DFT-PBEsol predicts that a two-dimensional crystal of B6C3S2Se (remark: doubtful) has a VBM depth below vacuum of 4.80 eV. PBE+D3(BJ) predicts that a two-dimensional crystal of Bi2InS2SbTe4 in Pm, No. 6 (number of layers: 3) (remark: doubtful) has a VBM depth below vacuum of 4.79 eV. PBE+D3 gives a two-dimensional crystal of S3Sb2 (biaxial strain ε∥ = -0.5%) a VBM depth below vacuum of 5.72 eV. rSCAN gives a (110)-oriented β-CSi surface (hydrogen-terminated film, 15.4 Å thick) a VBM depth below vacuum of 5.33 eV. HSEsol gives a (100)-oriented NaPZn surface in P4/nmm, No. 129 (thickness t = 10.0 Å) a VBM depth below vacuum of 4.24 eV. DFT (LDA) gives a sheet of AgInCl4 in C2/m (2 layers) a VBM depth below vacuum of 6.81 eV. DFT-PBE predicts that a (001)-oriented LuNaO2 surface in I41/amd, No. 141 (thickness t = 5.0 Å) has a VBM depth below vacuum of 4.58 eV. DFT-PBE gives the (110) surface of HfSiO4 in F-43m (5.9 Å film) a VBM depth below vacuum of 7.69 eV. DFT (r2SCAN) predicts that a (110)-oriented Ba2CaMoO6 surface in Fm-3m, No. 225 (thickness t = 8.8 Å) has a VBM depth below vacuum of 5.33 eV. HSE06@PBE gives a sheet of InGaSSe in P3m1 (1 layer) (remark: doubtful) a VBM depth below vacuum of 6.34 eV. DFT-PBE gives the (010) surface of GaAlN2 in Pmc21 (11.0 Å film) a VBM depth below vacuum of 5.75 eV. DFT-PBEsol gives a (11-20)-oriented MgSSeZn surface in P3m1, No. 156 (thickness t = 6.0 Å) a VBM depth below vacuum of 6.09 eV.